Compound & Functional & Result \\
\hline
cubic sodium bromide (100)/orthorhombic rhodium(III) sulfide (100) junction & r2SCAN+rVV10 with HSE06 band edges & VBM of NaBr relative to Rh2S3 -2.69 eV; CBM of NaBr relative to Rh2S3 1.50 eV \\
titanium dioxide (100) (P4_2/mnm) on an orthorhombic lead chloride (100) substrate, lattice match 2 & r2SCAN+rVV10 & ideal work of separation 0.394 J m⁻²; shortest interfacial contact distance 2.55 Å; interface dipole (ID) 0.176 eV \\